First-principles data

* reaction MoH2(EtCp)2* + O* → MoH2(EtCp)* + cyclo[C(CH2CH3)(O)CHCHCHCH]* on Mo(110) precovered with 9.1 O per nm², in-plane cell area 1.75 nm²: harmonic transition-state theory on rev-vdW-DF2 (remark: this method missed its lab check on clean surfaces' barriers; an adsorbate's ring lies on the surface, and has nearly left its metal; the barrier may be too low, as DFT didn't follow the whole path; DFT didn't follow the whole path; may be too fast, as any rise to the separated fragments isn't counted) common logarithm of the rate constant of the forward reaction in s⁻¹ per site, at 200 °C and unit coverages -8.4, common logarithm of the rate constant of the forward reaction in s⁻¹ per site, at 300 °C and unit coverages -4.9, common logarithm of the rate constant of the forward reaction in s⁻¹ per site, at 400 °C and unit coverages -2.4
* elementary step Al(CH₃)₂Cl* → Al(CH₃)₂* + Cl* on the Al/Sc-terminated Al₃Sc(111) surface precovered by 2.5 Me-amd nm⁻², 2.03 nm² cell, Me-amd: N,N'-dimethylacetamidinate: harmonic transition-state theory on optB88-vdW//rev-vdW-DF2 (remark: the same calculation in rev-vdW-DF2 missed its lab check on clean surfaces' barriers; may be too fast, as any rise to the separated fragments isn't counted) lg(k_fwd/s⁻¹) at 200 °C 8.7, lg(k_fwd/s⁻¹) at 300 °C 9.3, lg(k_fwd/s⁻¹) at 400 °C 9.8, log10 γ (reaction probability per gas-phase collision with the surface, no blocking by the layer, 300 °C) 0.0
* SiH₂OC(CF₃)(CHC(CF₃)(O))* → SiHOC(CF₃)(CHC(CF₃)(O))* + H* on Rh(100): harmonic transition-state theory on rev-vdW-DF2 (remark: this method missed its lab check on barriers; the saddle is mainly another motion than the bond's breaking; further bonds break past the saddle) lg(k_fwd/s⁻¹) at 200 °C 12.5, lg(k_fwd/s⁻¹) at 300 °C 12.5, lg(k_fwd/s⁻¹) at 400 °C 12.5, log10(k_rev/s⁻¹) at 300 °C, per site at unit coverages 3.5
* reaction SiH3N(CH3)2* → N(CH3)2* + SiH3* on Ni-terminated δ-Ni2Si(100) (axes b < a < c) precovered with 3.8 N(CH3)2 per nm², in-plane cell area 1.05 nm²: harmonic transition-state theory on RPBE//rev-vdW-DF2 (remark: the surface itself rearranges; the layer rearranges into a higher form than its reference, and a lower one may exist; the barrier may be too high, as the path starts above the reactants' lowest state; may be too fast, as any rise to the separated fragments isn't counted; the reactant is unbound in this method, so this means little) lg(k_fwd/s⁻¹) at 200 °C -12.8, lg(k_fwd/s⁻¹) at 300 °C -8.6, lg(k_fwd/s⁻¹) at 400 °C -5.6
* the reaction SiH3CH3* → CH3* + SiH3* on Co/Si-terminated CoSi(100) precovered with 1.9 (EtCp) per nm², 1.56 nm² cell: harmonic transition-state theory on optB88-vdW//rev-vdW-DF2 (remark: the same calculation in rev-vdW-DF2 missed its lab check on clean surfaces' barriers; it may split as it lands) lg(k_fwd/s⁻¹) at 200 °C 1.6, lg(k_fwd/s⁻¹) at 300 °C 3.4, lg(k_fwd/s⁻¹) at 400 °C 4.6
* reaction Ru(C6H6)(tmm)* → Ru(cyclo[CCHCHCHCHCH])(tmm)* + H* on Ru(0001) precovered with 7.5 CO per nm², 1.59 nm² cell, tmm: trimethylenemethane: harmonic transition-state theory on r2SCAN+rVV10//rev-vdW-DF2 (remark: the same calculation in rev-vdW-DF2 missed its lab check on clean surfaces' barriers; may be too fast, as any rise to the separated fragments isn't counted) lg(k_fwd/s⁻¹) at 200 °C 4.8, lg(k_fwd/s⁻¹) at 300 °C 6.3, lg(k_fwd/s⁻¹) at 400 °C 7.3
* the reaction SiH4* → SiH3* + H* on Si-terminated tetragonal MoSi2(112) precovered with 16.9 F per nm², 1.24 nm² cell: harmonic transition-state theory on r2SCAN+rVV10//rev-vdW-DF2 (remark: the same calculation in rev-vdW-DF2 missed its lab check on clean surfaces' barriers; the surface itself rearranges; the layer has a lower arrangement that the search missed; the layer rearranges into a higher form than its reference, and a lower one may exist; may include a further rebuilding of the surface) lg(k_fwd/s⁻¹) at 200 °C -6.0, lg(k_fwd/s⁻¹) at 300 °C -3.1, lg(k_fwd/s⁻¹) at 400 °C -1.0
* reaction HfCp(NH)Cl* → HfCpCl* + NH* on Hf/N-terminated HfN(100): harmonic transition-state theory on RPBE//rev-vdW-DF2 lg(k_fwd/s⁻¹) at 200 °C -9.5, lg(k_fwd/s⁻¹) at 300 °C -5.5, lg(k_fwd/s⁻¹) at 400 °C -2.7, log10(k_rev/s⁻¹) at 300 °C, per site at unit coverages 6.2
* CH₂CH* → C₂H₂* + H* on the Al-terminated Ni₂Al₃(10-11) surface: harmonic transition-state theory on r2SCAN+rVV10//rev-vdW-DF2 (remark: the same calculation in rev-vdW-DF2 missed its lab check on barriers) lg(k_fwd/s⁻¹) at 200 °C 6.6, lg(k_fwd/s⁻¹) at 300 °C 7.8, lg(k_fwd/s⁻¹) at 400 °C 8.6, log10(k_rev/s⁻¹) at 300 °C, per site at unit coverages 4.3
* surface reaction cyclo[CH₂CH₂CH₂CH₂CH₂](ads) → cyclo[CH₂CH₂CH₂CH₂CH](ads) + H(ads) on CoSi₂(110) with mixed Co/Si termination: harmonic transition-state theory on optB88-vdW//rev-vdW-DF2 (remark: the same calculation in rev-vdW-DF2 missed its lab check on barriers) lg(k_fwd/s⁻¹) at 200 °C 2.1, lg(k_fwd/s⁻¹) at 300 °C 3.9, lg(k_fwd/s⁻¹) at 400 °C 5.1, log10(k_rev/s⁻¹) at 300 °C, per site at unit coverages 5.4, log10 γ at 300 °C, γ = reaction probability per gas-surface collision -7.0
* CH₃CH* → CH₂CH* + H* on η2-CuAl(001) (Al/Cu-terminated, axis convention b < c < a): harmonic transition-state theory on r2SCAN+rVV10//rev-vdW-DF2 (remark: the same calculation in rev-vdW-DF2 missed its lab check on barriers) lg(k_fwd/s⁻¹) at 200 °C 1.6, lg(k_fwd/s⁻¹) at 300 °C 3.6, lg(k_fwd/s⁻¹) at 400 °C 5.0, log10(k_rev/s⁻¹) at 300 °C, per site at unit coverages 7.7
* reaction H2* → 2 H* on Al-terminated θ-CuAl2(001) precovered with 7.5 I per nm², in-plane cell area 1.46 nm²: harmonic transition-state theory on r2SCAN+rVV10//rev-vdW-DF2 (remark: the same calculation in rev-vdW-DF2 missed its lab check on clean surfaces' barriers; the surface itself rearranges; the layer rearranges into a higher form than its reference, and a lower one may exist; may include a further rebuilding of the surface) lg(k_fwd/s⁻¹) at 200 °C -1.5, lg(k_fwd/s⁻¹) at 300 °C 0.3, lg(k_fwd/s⁻¹) at 400 °C 1.6, log10(k_rev/s⁻¹) at 300 °C, per site at unit coverages 4.6, log10 γ (reaction probability per gas-phase collision with the surface, no blocking by the layer, 300 °C) -10.8
* the reaction Ti(CH3)Cl3* → Ti(CH2)Cl3* + H* on Al-terminated γ-TiAl(110) precovered with 8.8 Cl per nm², 1.37 nm² cell: harmonic transition-state theory on RPBE//rev-vdW-DF2 (remark: the surface itself rearranges; the layer rearranges into a lower form than its reference; an adsorbed state may be short-lived; the layer has a lower arrangement that the search missed; counts from the reactant's rearranged layer; the search may have missed a lower arrangement of the layer; may include a further rebuilding of the surface; the layer is metastable; may be too fast, as any rise to the separated fragments isn't counted; the reactant is unbound in this method, so this means little) lg(k_fwd/s⁻¹) at 200 °C -7.6, lg(k_fwd/s⁻¹) at 300 °C -4.2, lg(k_fwd/s⁻¹) at 400 °C -1.8
* reaction Ni(dmap)2* → Ni(CH3N(CH3)CH2C(CH3)O)(dmap)* + H* on Al-terminated NiAl(100), dmap: 1-dimethylamino-2-propoxide: harmonic transition-state theory on r2SCAN+rVV10//rev-vdW-DF2 (remark: the same calculation in rev-vdW-DF2 missed its lab check on barriers; a bond is so stretched that an adsorbate may be little more than its pieces; the barrier may be too low, as DFT didn't follow the whole path) lg(k_fwd/s⁻¹) at 200 °C 5.7, lg(k_fwd/s⁻¹) at 300 °C 7.0, lg(k_fwd/s⁻¹) at 400 °C 8.0
* reaction AlH3(N(CH3)3)* → AlH2(N(CH3)3)* + H* on Ir(111) precovered with 3.1 acac per nm², 1.61 nm² cell, acac: acetylacetonate: harmonic transition-state theory on rev-vdW-DF2 (remark: this method missed its lab check on clean surfaces' barriers; a bond is so stretched that an adsorbate may be little more than its pieces; the layer rearranges into a higher form than its reference, and a lower one may exist; an adsorbed state may be short-lived; it may split as it lands; the layer has a lower arrangement that the search missed; the search may have missed a lower arrangement of the layer; may be too fast, as any rise to the separated fragments isn't counted) lg(k_fwd/s⁻¹) at 200 °C 10.9, lg(k_fwd/s⁻¹) at 300 °C 11.4, lg(k_fwd/s⁻¹) at 400 °C 11.7
* the reaction MoF* → Mo* + F* on Si-terminated Mo3Si(110) precovered with 14.8 Si per nm², 1.35 nm² cell: harmonic transition-state theory on r2SCAN+rVV10//rev-vdW-DF2 (remark: the same calculation in rev-vdW-DF2 missed its lab check on clean surfaces' barriers; the surface itself rearranges; the layer has a lower arrangement that the search missed; the barrier may be too high, as the path starts above the reactants' lowest state; the saddle has no imaginary mode on a rigid slab; a lower path, on which other bonds change too, may exist) lg(k_fwd/s⁻¹) at 200 °C 2.6, lg(k_fwd/s⁻¹) at 300 °C 4.3, lg(k_fwd/s⁻¹) at 400 °C 5.5
* reaction Al(N(CH3)2)2(Cp)* → Al(N(CH3)2)2* + (Cp)* on Al-terminated D023-ZrAl3(110): harmonic transition-state theory on RPBE//rev-vdW-DF2 lg(k_fwd/s⁻¹) at 200 °C 8.5, lg(k_fwd/s⁻¹) at 300 °C 9.3, lg(k_fwd/s⁻¹) at 400 °C 9.8, log10(k_rev/s⁻¹) at 300 °C, per site at unit coverages 2.2, log10 γ at 300 °C, γ = reaction probability per gas-surface collision -2.8
* elementary step CF₂O* + * → CFO* + F* on Pt(111): harmonic transition-state theory on optB88-vdW//rev-vdW-DF2 (remark: the same calculation in rev-vdW-DF2 missed its lab check on barriers) lg(k_fwd/s⁻¹) at 200 °C 6.8, lg(k_fwd/s⁻¹) at 300 °C 7.3, lg(k_fwd/s⁻¹) at 400 °C 7.7, log10(k_rev/s⁻¹) at 300 °C, per site at unit coverages 7.4, log10 γ at 300 °C, γ = reaction probability per gas-surface collision -5.5
* CHOH(ads) → HCO(ads) + H(ads) on C54-TiSi₂(131) (Si/Ti termination, a < b < c): harmonic transition-state theory on rev-vdW-DF2 (remark: this method missed its lab check on barriers) lg(k_fwd/s⁻¹) at 200 °C 8.6, lg(k_fwd/s⁻¹) at 300 °C 9.3, lg(k_fwd/s⁻¹) at 400 °C 9.8, log10(k_rev/s⁻¹) at 300 °C, per site at unit coverages 1.5
* surface dissociation step CH₃C(CH)C(CH₂)CH₃* + * → CH₃C(CH)C(CH)CH₃* + H* on Al/Ru-terminated RuAl(110): harmonic transition-state theory on optB88-vdW//rev-vdW-DF2 (remark: the same calculation in rev-vdW-DF2 missed its lab check on barriers) lg(k_fwd/s⁻¹) at 200 °C 8.9, lg(k_fwd/s⁻¹) at 300 °C 9.6, lg(k_fwd/s⁻¹) at 400 °C 10.1, log10(k_rev/s⁻¹) at 300 °C, per site at unit coverages 5.6
* reaction Ni(iPr-amd)2* → Ni(iPr-amd)* + iPr-amd* on Ni/Si-terminated NiSi(111) precovered with 1.3 N(CH3)2 per nm², 1.54 nm² cell, iPr-amd: N,N'-diisopropylacetamidinate: harmonic transition-state theory on rev-vdW-DF2 (remark: this method missed its lab check on clean surfaces' barriers; the layer rearranges into a higher form than its reference, and a lower one may exist; the surface itself rearranges; DFT didn't follow the whole path; may be too fast, as any rise to the separated fragments isn't counted) lg(k_fwd/s⁻¹) at 200 °C 5.7, lg(k_fwd/s⁻¹) at 300 °C 6.8, lg(k_fwd/s⁻¹) at 400 °C 7.6
* the reaction Sc(Me-amd)3* → Sc(Me-amd)2* + Me-amd* on Sc/Si-terminated ScSi(010) (axes c < a < b), Me-amd: N,N'-dimethylacetamidinate: harmonic transition-state theory on r2SCAN+rVV10//rev-vdW-DF2 (remark: the same calculation in rev-vdW-DF2 missed its lab check on barriers; DFT didn't follow the whole path) lg(k_fwd/s⁻¹) at 200 °C 2.9, lg(k_fwd/s⁻¹) at 300 °C 4.5, lg(k_fwd/s⁻¹) at 400 °C 5.6, log10(k_rev/s⁻¹) at 300 °C, per site at unit coverages -3.0, log10 γ at 300 °C, γ = reaction probability per gas-surface collision 0.0
* reaction Hf(CH3)2(Cp)* → Hf(CH3)2* + (Cp)* on Si-terminated HfSi(210) (axes b < c < a): harmonic transition-state theory on r2SCAN+rVV10//rev-vdW-DF2 (remark: the same calculation in rev-vdW-DF2 missed its lab check on barriers; DFT didn't follow the whole path) lg(k_fwd/s⁻¹) at 200 °C -2.3, lg(k_fwd/s⁻¹) at 300 °C 0.6, lg(k_fwd/s⁻¹) at 400 °C 2.6, log10(k_rev/s⁻¹) at 300 °C, per site at unit coverages 8.2